Task: estimate the hybrid DFT (HSE06) result for an O vacancy with added 2 H near the interface of amorphous HfO2 on amorphous InGaZn4O7 (5.4 Å into the amorphous HfO2 from interface 1) (remark: one site in one model; the defect moves or rebonds away from this site; a lower structure may be missing; the passivant doesn't stay bonded at the defect; not checked against measurements).
Answer: E_b (positive = bound) vs. 2 isolated interstitial H atoms 4.7 Å into a-HfO2, E_F at the VBM of a-InGaZn4O7 -1.98 eV, H binding energy, positive when bound, referenced to 2 separate H_i 4.7 Å into a-HfO2, E_F at mid-gap of a-InGaZn4O7 -1.98 eV and dissociation energy into 2 separate interstitial H atoms 4.7 Å into amorphous HfO2 (positive if bound), Fermi level at the conduction band minimum of amorphous InGaZn4O7 -1.98 eV